Crystal & Symmetry & Case & Functional & Lowest zone-center optical phonon frequency (negative if imaginary) [1/cm] \\
\hline
orthorhombic LaGaO$_3$ & - & [001]–[010] shear strain: +3% & DFT-r2SCAN & 65.05 \\
2H-TaS2 & P63/mmc & +1.5% biaxial strain in the (0001) plane & rev-vdW-DF2 & 28.34 \\